At the LAK level, Cl6GeK2Sn in Pm, no. 6 shows a m_e* of 2.17 m_0.
At the PBE+D3(BJ) level, MoS2Se2W in P-6m2, no. 187 shows a m_e* of 0.63 m_0.
According to PBE, jadeite (NaAlSi2O6) in C2/c (-1.5% biaxial strain in the (001) plane) has a m_e* of 0.43 m_0.
At the GLLB-SC level, CdGeO4Sn2 in Cm, no. 8 shows a m_e* of 0.70 m_0.
According to WC, zinc silicon phosphide in I-42d, no. 122 (constrained to the ZnGeP2 lattice) (remark: doubtful) has a m_e* of 0.32 m_0. Measurements on unstrained ZnSiP2 (I-42d) find an electron mass of 0.11 m_e (300 K, Hall effect).
According to LDA, lanthanum lutetium aluminum oxide (LaLuAl2O6) in Imm2, no. 44 has a m_e* of 0.88 m_0.
According to r²SCAN+rVV10, Pb2HfTiO6 in P4mm (remark: doubtful) has a m_e* of 1.01 m_0.
According to mBJ, Zn2GaAl3O8 in Cm has a m_e* of 0.41 m_0.
According to PBEsol, O8Si2SnZr in P3m1, no. 156 has a m_e* of 1.29 m_0.
According to PBE+D3(BJ), magnesium zinc oxide (Mg7ZnO8) in P2/m, no. 10 has a m_e* of 0.33 m_0.
At the PBE level, gold tin sulfide (Au2SnS3) in Cc, no. 9 shows a m_e* of 0.69 m_0.
According to PBEsol, lithium platinum hydride (Li2PtH4) in I4/mmm, no. 139 has a m_e* of 0.35 m_0.
According to r²SCAN, wurtzite GeSi (+3% equibiaxial strain in (0001)) (remark: doubtful: the gap is so narrow that the bands may be inverted) has a m_e* of 0.13 m_0.
According to PBEsol, Sc2InN3 in P-3m1 (+1% biaxial strain in the (10-10) plane) (remark: doubtful) has a m_e* of 0.51 m_0.
According to LDA, Cd5S5SeZn in P2, no. 3 (uniaxially strained by +3% along [001]) has a m_e* of 0.09 m_0.
According to PBE, tin cadmium sulfide (Sn2CdS3) in P-3m1, no. 164 (remark: doubtful: the gap is so narrow that the bands may be inverted) has a m_e* of 0.16 m_0.
According to PBEsol, GeLi4O6Si in Cm, no. 8 has a m_e* of 0.57 m_0.
According to r²SCAN, SiO2 in P6222 (+2% biaxial strain in the (11-20) plane) has a m_e* of 0.52 m_0. Experiment gives SiO2 (amorphous) an electron mass of 0.5 m_e (film, tunnelling effective mass, thermally grown thin oxide, Fowler-Nordheim tunnelling).
According to PBE, Al3As2P in Imm2, no. 44 (remark: doubtful) has a m_e* of 0.33 m_0.
According to rSCAN, SnSiO4 in F-43m has a m_e* of 0.49 m_0.
At the PBEsol level, barium lead hafnium oxide (BaPbHf2O6) in P4/mmm, no. 123 (remark: doubtful) shows a m_e* of 0.45 m_0.
According to r²SCAN, NaNbN2 in R-3m (+2% biaxial strain in the (0001) plane) has a m_e* of 0.70 m_0.
At the PBEsol level, MoSeTe in P-6m2, no. 187 (remark: doubtful: the gap is so narrow that the bands may be inverted) shows a m_e* of 0.64 m_0.
According to PW91, pyrargyrite (Ag3SbS3) in R3c has a m_e* of 0.43 m_0.
According to PBEsol, KSbF6 in P42/mcm (at 10 GPa) has a m_e* of 0.85 m_0.
According to r²SCAN, scandium copper gallium oxide (ScCu2GaO4) in P-3m1, no. 164 has a m_e* of 0.50 m_0.
At the PBEsol level, HI3K4 in P4/mmm, no. 123 shows a m_e* of 0.38 m_0.
According to PBE, monoclinic NaOH in P21/m (+2% biaxial strain in the (001) plane, other dimensions held) has a m_e* of 0.49 m_0.
According to LAK, LaBiAl2O6 in P4/mmm has a m_e* of 0.46 m_0.
At the mBJ level, Os4GeSi3 in R3 (+1.5% biaxial strain in the (11-20) plane) (remark: doubtful) shows a m_e* of 1.60 m_0.
At the PBE level, CdZnSc4O8 in F-43m shows a m_e* of 0.40 m_0.
At the r²SCAN level, Ge3N8Si2Sn in Pm, no. 6 (+4.5% [001]/[010] shear strain) shows a m_e* of 0.30 m_0.